With transition-state theory on RPBE//r2SCAN+rVV10, we obtain for the etch step (*Si)2SiF2 + HCl(g) → (*Si)SiClF2 + *SiH (HCl breaking the Si-Si back bond; once the site has reacted with 1 F2) on silicon (100) surface in the 2×1 reconstruction with one fluorine atom at each end of every dimer (1.18 nm² slab model) (remark: r2SCAN+rVV10 missed its lab check on barriers) a log10 of the rate of crossing the barrier in s⁻¹ (from the gas at 1 Torr, per free site, 25 °C) of -28.8, a log10 of the rate of crossing the barrier in s⁻¹ (from the gas at 1 Torr, per free site, 250 °C) of -15.2 and a log10 of the rate of crossing the barrier in s⁻¹ (from the gas at 1 Torr, per free site, 600 °C) of -7.8. Calculations on the etch step (*O)3Si(OH) + HCOOH(g) → (*O)2Si(OCHO)(OH) + *OH (HCOOH breaking the Si-O back bond) on α-cristobalite SiO2(101) with 4.9 single silanols per nm² (1.63 nm² cell) with transition-state theory on r2SCAN+rVV10 (remark: this method missed its lab check on barriers) yield a log10 of the rate of crossing the barrier in s⁻¹ (from the gas at 1 Torr, per free site, 250 °C) of -7.5, a log10 of the rate of crossing the barrier in s⁻¹ (from the gas at 1 Torr, per free site, 600 °C) of -4.3, a log10 of the rate constant of crossing the barrier in s⁻¹ (from the adsorbed state, 25 °C) of -14.8, a log10 of the rate constant of crossing the barrier in s⁻¹ (from the adsorbed state, 250 °C) of -3.3 and a log10 of the rate constant of crossing the barrier in s⁻¹ (from the adsorbed state, 600 °C) of 2.8.